formula & space group & case & functional & remark & result \\
\hline
Mo₂RhPt intermetallic & Pmmm, no. 47 & - & r2SCAN & without LO-TO splitting & highest-frequency Γ mode without LO–TO splitting 224 1/cm \\
titanium platinum selenide (TiPtSe₄) & P-3m1, no. 164 & - & LDA & - & E_f -0.76 eV/atom \\
ordered Hf₀.₅Ti₁.₅SiC₃ & P3m1, no. 156 & under biaxial strain of -0.75% in the (0001) plane & r²SCAN-L & - & calculated band gap 0.78 eV \\
Na2YBiO4 & P2/m & at 5 GPa & GW (G0W0 from LDA) & - & calculated direct band gap 3.796 eV \\
lanthanum titanium arsenide (LaTiAs) & P4/nmm, no. 129 & - & PBEsol & - & in-plane ρλ product 16.77 10⁻¹⁶ Ω m²; ρ0λ along c 36.95 10⁻¹⁶ Ω m²; Poisson's ratio from the Hill-averaged bulk and shear moduli 0.341; isotropic aggregate VP 4.149 km/s; isotropic aggregate VS 2.039 km/s; Debye temperature derived from elastic moduli 244.0 K \\
niobium tungsten oxide (NbWO₄) & P2/m, no. 10 & - & rVV10 & - & mean O-site bond distance (CN = 3) 2.085 Å \\
ordered KNa₀.₅Li₀.₅S₀.₅Se₀.₅ & Pmm2, no. 25 & - & r²SCAN+D3(BJ) & - & conduction-band effective mass 0.31 m0 \\
InCa₂SbO₆ & C2/m, no. 12 & under biaxial strain of +0.8% in the (100) plane & MACE-MPA-0 (machine-learned potential) & - & V/N 13.3 Å³/atom \\
TaGa2Al3 & P-4m2 & on the lattice of HfGa2Al3 & r2SCAN & - & lowest zone-center optical phonon frequency (negative if imaginary) 98.30 1/cm \\
Na2AlGaSe4 & I-42m & - & PBEsol & - & static dielectric constant κ 13.3 \\
magnesium gallium silicide (Mg₂GaSi) & Amm2, no. 38 & - & SevenNet-l3i5 (machine-learned potential) & - & bulk elastic modulus 58 GPa \\
ZnTi₂N MAX phase & - & +2.4% uniaxial strain parallel to [1-100] & MACE-MPA-0 (machine-learned potential) & - & total energy per atom referenced to zero strain 4.967 meV/atom; applied uniaxial stress (σ > 0 for tension) 4.938 GPa \\
Mn₄BC & I422, no. 97 & - & LDA & doubtful: it includes the strain energy of another functional's geometry & formation energy referenced to the I4/mcm phases of Mn₂B and Mn₂C -88.96 meV/atom \\
ScLa intermetallic & P-6m2, no. 187 & - & r2SCAN & - & DOS near EF (about ±0.2 eV) 1.917 states/eV per atom; average vF 2.259 10⁵ m/s; orientationally averaged unscreened plasma frequency 3.119 eV; Drude plasma frequency for light polarized in the basal plane 3.272 eV; ωp ∥ c 2.788 eV; ρ0λ averaged over transport directions 16.41 10⁻¹⁶ Ω m² \\
TiPt₂Ni intermetallic & I4/mmm, no. 139 & - & r2SCAN & - & mass per unit volume 14.76 g/cm3; ⟨dNN⟩ 2.692 Å; lattice parameter along the a axis 3.855 Å; unit-cell parameter c 7.520 Å; mean Ti-site bond distance (CN = 12) 2.703 Å \\
RbInPH & P63mc & - & PET-OMAD-S+D3(BJ) (machine-learned potential) & - & VRH shear modulus G 21.91 GPa; E_VRH 54.41 GPa; C11 75.29 GPa; C12 33.19 GPa; C13 20.28 GPa; C33 39.70 GPa \\
Au₃La₃SbAs₂H₃ & R3, no. 146 & - & PBEsol & - & lowest zone-center optical phonon frequency (negative if imaginary) 51.81 1/cm \\
BeCd3Te3S & Cm & - & r2SCAN & - & mass per unit volume 5.457 g/cm3; ⟨dNN⟩ 2.432 Å; lattice parameter along the a axis 8.671 Å; b 8.777 Å; unit-cell parameter c 7.397 Å; β angle of the conventional unit cell 124.6 deg \\
RbGeH3 & P21/m & - & LDA & - & E_f -0.23 eV/atom \\
In₃BP₃As & Amm2, no. 38 & - & PBEsol & - & V/N 22.1 Å³/atom \\
lead tin magnesium telluride (Pb₂Sn₂MgTe₅) & R3m, no. 160 & - & HSE06 & - & V/N 31.9 Å³/atom \\
Pb₆S₅Se & C2/m, no. 12 & - & PET-MAD-S 1.6 (machine-learned potential) & without LO-TO splitting & highest-frequency Γ mode without LO–TO splitting 223 1/cm \\
potassium copper bromide (K₂CuBr) & Cmcm, no. 63 & - & r2SCAN & - & lowest zone-center optical phonon frequency (negative if imaginary) 23.50 1/cm \\
Al₂Ga₅SbAs₆ & R3m, no. 160 & - & r2SCAN & - & E_f -0.45 eV/atom \\
Y₆C₃Se₂S & C2/m, no. 12 & - & SevenNet-l3i5 (machine-learned potential) & - & bulk elastic modulus 99 GPa \\
Ga2AlB2N5 & R3m & - & HSE06 & - & E_f -0.66 eV/atom \\
strontium gold magnesium germanide (SrAu₂MgGe) & Imm2, no. 44 & - & BEEF-vdW & - & E_f -0.54 eV/atom \\
LiAgTe & P-6m2 & - & vdW-DF3-opt2 & - & V/N 25.8 Å³/atom \\
Al4Si4AsP3 & Cm & - & SOGGA & - & calculated band gap 0.85 eV \\
Y3Sc2InN6 & C2/m & +3.6% uniaxial strain along [010], other dimensions held & TPSSh & - & calculated band gap 1.36 eV \\
KRb₂TeH & P4/mmm, no. 123 & - & LDA & - & conduction-band effective mass 0.42 m0 \\
barium niobium tin oxide (Ba₂NbSnO₆) & P4/mmm, no. 123 & - & r2SCAN & - & V/N 14.2 Å³/atom \\